Simulation summary

With DFT (r2SCAN), we obtain for ordered AlP0.5As0.5 [P3m1] (biaxially strained by -1.2% in the (11-20) plane) an electron effective mass of 0.32 m_e.

With WC, we obtain for zinc blende boron nitride (+1% biaxial strain in (111), no Poisson relaxation) an electron effective mass of 0.38 m_e.

Calculations on rock-salt SrS [Fm-3m] (-0.5% uniaxial strain along [001]) with DFT (PBE) (remark: doubtful) yield an electron effective mass of 0.40 m_e.

Calculations on sphalerite-type cadmium telluride (biaxially strained by -0.5% in the (001) plane) with PBE+SOC yield an electron effective mass of 0.05 m_e. In experiments on unstrained CdTe (cubic, F-43m), the electron mass is 0.096 m_e.

Calculations on hexagonal potassium antimonide with WC yield an electron effective mass of 0.12 m_e.

Calculations on 2H-tin(IV) sulfide [P-3m1] (biaxially strained by -2% in the (0001) plane) with r2SCAN+D3(BJ) yield an electron effective mass of 0.42 m_e.

With WC, we obtain for rock salt calcium sulphide (+1.2% [001] uniaxial strain) (remark: doubtful) an electron effective mass of 0.40 m_e.

Calculations on C2 Hf1 Si1 [P3m1] with AM05 yield an electron effective mass of 0.33 m_e.

Calculations on Al2 As1 In1 P2 [I-4m2] with DFT (PBEsol) (remark: doubtful) yield an electron effective mass of 0.33 m_e.

With DFT (LDA), we obtain for delafossite cuprous aluminate [R-3m] an electron effective mass of 0.72 m_e.

Calculations on B1 strontium selenide with r2SCAN+D3(BJ) yield an electron effective mass of 0.39 m_e.

With DFT (PBEsol), we obtain for rock-salt PbSe [Fm-3m] (+3.6% uniaxial strain along [001]) (remark: doubtful: the gap is so narrow that the bands may be inverted) an electron effective mass of 0.11 m_e. In experiments on unstrained PbSe (NaCl type, Fm-3m), the electron mass is 0.048 m_e (density-of-states, single valley).

With DFT (PBE), we obtain for hexagonal lithium phosphide (biaxially strained by -1% in the (11-20) plane) an electron effective mass of 0.29 m_e.

With DFT (PBEsol), we obtain for zinc blende indium(III) phosphide an electron effective mass of 0.04 m_e. Experimentally, it has an electron mass of 0.075 m_e (300 K).

With LAK, we obtain for disodium oxide [Fm-3m] (-2% [001] uniaxial strain) an electron effective mass of 0.37 m_e.

Calculations on cubic boron arsenide [F-43m] (under 10 GPa) with GLLB-SC yield an electron effective mass of 0.29 m_e.